At the ωB97X-D3(BJ) level, gaseous AgCl(N2)⁺ (doublet, cation of: chloro(dinitrogen)silver) shows a zero point energy (ZPE) of 0.211 eV, a lowest harmonic vibrational frequency of 34 cm^-1 and a highest harmonic frequency of 2515 cm^-1.

According to ωB97X-D3(BJ), gaseous TeH(SH) (name: hydrido(sulfanyl)tellurium) has a zero point energy (ZPE) of 0.446 eV.

According to ωB97X-D3(BJ), gaseous SiMe2F⁺ (singlet, cation of: fluorodimethylsilicon) has a zero point energy (ZPE) of 2.075 eV.

At the ωB97X-D3(BJ) level, gaseous MoCp(NH2)2⁺ (triplet, cation of: diamido(cyclopentadienyl)molybdenum) (remark: a ground state's spin is unsure) shows a zero point energy (ZPE) of 3.785 eV.

According to ωB97X-D3(BJ), gaseous Si(GeH3)F3⁻ (doublet, anion of: trifluoro(germyl)silane) has a zero point energy (ZPE) of 0.811 eV, a lowest harmonic vibrational frequency of 106 cm^-1 and a highest harmonic frequency of 2031 cm^-1.

At the ωB97X-D3(BJ) level, gaseous NbF4Cl⁺ (doublet, cation of: chlorotetrafluoroniobium) shows a zero point energy (ZPE) of 0.285 eV, a lowest harmonic vibrational frequency of 49 cm^-1 and a highest harmonic frequency of 815 cm^-1.

At the ωB97X-D3(BJ) level, gaseous Se(CF3)⁻ (singlet, anion of: (trifluoromethyl)selenium) shows a zero point energy (ZPE) of 0.363 eV, a lowest harmonic vibrational frequency of 297 cm^-1 and a highest harmonic frequency of 1084 cm^-1.

According to ωB97X-D3(BJ), gaseous AsF2Br (name: bromodifluoroarsine) has a zero point energy (ZPE) of 0.151 eV.

At the ωB97X-D3(BJ) level, gaseous AsH2(NHMe) (name: (methylamino)arsine) shows a zero point energy (ZPE) of 1.932 eV.

According to ωB97X-D3(BJ), gaseous Zn(OiPr)2⁻ (doublet, anion of: diisopropoxozinc) has a zero point energy (ZPE) of 5.286 eV.

According to ωB97X-D3(BJ), gaseous MgF2 (name: magnesium difluoride) has a zero point energy (ZPE) of 0.110 eV.

According to ωB97X-D3(BJ), gaseous AsF2Br⁺ (doublet, cation of: bromodifluoroarsine) has a zero point energy (ZPE) of 0.158 eV.

At the ωB97X-D3(BJ) level, gaseous TeCl(OiPr) (name: chloro(isopropoxo)tellurium) shows a zero point energy (ZPE) of 2.718 eV.

At the ωB97X-D3(BJ) level, gaseous SiMeF3 (name: trifluoro(methyl)silane) shows a zero point energy (ZPE) of 1.267 eV, a lowest harmonic vibrational frequency of 154 cm^-1 and a highest harmonic frequency of 3162 cm^-1.

At the ωB97X-D3(BJ) level, gaseous CCl2Br2⁺ (doublet, rearranged, cation of: dibromodichloromethane) (remark: the ion is at best metastable) shows a zero point energy (ZPE) of 0.235 eV, a lowest harmonic vibrational frequency of 159 cm^-1 and a highest harmonic frequency of 929 cm^-1.

According to ωB97X-D3(BJ), gaseous GeCl3 (name: trichlorogermyl radical) has a zero point energy (ZPE) of 0.107 eV.

According to ωB97X-D3(BJ), gaseous Ir(CO)(NO)⁻ (doublet, anion of: carbonyl(nitrosyl)iridium) has a zero point energy (ZPE) of 0.388 eV, a lowest harmonic vibrational frequency of 67 cm^-1 and a highest harmonic frequency of 1960 cm^-1.

According to ωB97X-D3(BJ), gaseous SnMe3Ph⁻ (doublet, anion of: trimethyl(phenyl)tin) (remark: the ion is at best metastable) has a zero point energy (ZPE) of 5.320 eV.

According to ωB97X-D3(BJ), gaseous ScH(OMe)2⁻ (doublet, anion of: hydridodimethoxoscandium) has a zero point energy (ZPE) of 2.330 eV.

According to ωB97X-D3(BJ), gaseous SiCl4⁻ (doublet, anion of: silicon tetrachloride) has a zero point energy (ZPE) of 0.149 eV, a lowest harmonic vibrational frequency of 100 cm^-1 and a highest harmonic frequency of 499 cm^-1.

At the ωB97X-D3(BJ) level, gaseous TiO (name: titanium monoxide) shows a zero point energy (ZPE) of 0.068 eV and a vibrational wavenumber in the harmonic approximation of 1090 cm^-1.

At the ωB97X-D3(BJ) level, gaseous PtCl(CO)2⁻ (singlet, anion of: dicarbonylchloroplatinum) shows a zero point energy (ZPE) of 0.448 eV, a lowest harmonic vibrational frequency of 53 cm^-1 and a highest harmonic frequency of 2072 cm^-1.

At the ωB97X-D3(BJ) level, gaseous CuClBr (name: bromochlorocopper) shows a zero point energy (ZPE) of 0.050 eV.

At the ωB97X-D3(BJ) level, gaseous AlH2(SiH3) (name: dihydrido(silyl)aluminium) shows a zero point energy (ZPE) of 1.016 eV, a lowest harmonic vibrational frequency of 3 cm^-1 and a highest harmonic frequency of 2231 cm^-1.

At the ωB97X-D3(BJ) level, gaseous SbH2(tBu)⁻ (doublet, anion of: (tert-butyl)dihydridoantimony) (remark: the ion is at best metastable) shows a zero point energy (ZPE) of 3.558 eV.

According to ωB97X-D3(BJ), gaseous Se2⁻ (doublet, anion of: diselenium) has a zero point energy (ZPE) of 0.022 eV and a vibrational wavenumber in the harmonic approximation of 357 cm^-1.

According to ωB97X-D3(BJ), gaseous W(CO)(NO) (name: carbonyl(nitrosyl)tungsten) has a zero point energy (ZPE) of 0.431 eV, a lowest harmonic vibrational frequency of 104 cm^-1 and a highest harmonic frequency of 2024 cm^-1.

According to ωB97X-D3(BJ), gaseous NiCl(OH) (name: chloro(hydroxo)nickel) has a zero point energy (ZPE) of 0.364 eV.

At the ωB97X-D3(BJ) level, gaseous CuCl(OH)⁺ (triplet, cation of: chloro(hydroxo)copper) (remark: a ground state's spin is unsure) shows a zero point energy (ZPE) of 0.321 eV.

At the ωB97X-D3(BJ) level, gaseous SeO(OH)2 (name: dihydroxooxoselenium) shows a zero point energy (ZPE) of 0.851 eV, a lowest harmonic vibrational frequency of 192 cm^-1 and a highest harmonic frequency of 3782 cm^-1.

At the ωB97X-D3(BJ) level, gaseous Sn(OH)4⁺ (doublet, cation of: tetrahydroxotin) shows a zero point energy (ZPE) of 1.441 eV.

According to ωB97X-D3(BJ), gaseous Ru(CO)4⁻ (doublet, anion of: tetracarbonylruthenium) has a zero point energy (ZPE) of 0.860 eV.